First-principles data

vdW-DF2 predicts that MoCu4 (space group I4/m) has a volume of 14 Å³ per atom.
B3LYP gives Cd3SbI3 (space group Pm) a theoretical band gap of 1.9 eV.
DFT-HSE06 gives K2Cu (space group P6/mmm) an elastic constant C44 of 0.68 GPa.
PET-MAD-S 1.6 (machine-learned potential) gives Nb3W7 (space group C2/m, No. 12) a lowest optical phonon at the zone centre (negative if imaginary) of 113.7 cm⁻¹.
DFT-PBEsol predicts that Fe3Ge (space group Pm-3m) (spins up-up-down) has a magnetic moment of 0.5 μB per atom. Experimentally, Fe3Ge (cubic L1_2 (ε1), Pm-3m) has a saturation moment per atom of 1.65 μB (0 K).
PET-MAD-S 1.6 (machine-learned potential) predicts that Ag3Ga2 (space group P-3m1, No. 164) has a volume of 19 Å³ per atom.
DFT-PBEsol predicts that CHf3Ni (space group Cmcm, No. 63) (remark: without LO-TO splitting) has a highest zone-center phonon of 574 cm⁻¹.
PBE0 gives AlO6ScY2 (space group R-3, No. 148) (-0.8% uniaxial strain along [0001]) a theoretical smallest direct gap of 6.860 eV.
MACE-MPA-0 (machine-learned potential) gives Co2Hf4IrRh (space group Amm2, No. 38) a formation energy of -0.6 eV per atom.
HSE06+D3(BJ) predicts that P2Po3 (space group R-3m, No. 166) (remark: doubtful: it includes the strain energy of another functional's geometry) has a formation energy of 0.3 eV per atom.
DFT-HSE06 gives AlW5 (space group C2/m, No. 12) a formation energy of 0.0 eV per atom.
optB86b-vdW predicts that Ag2CuIn2Pt (space group P3m1, No. 156) has a theoretical band gap of 0.0 eV.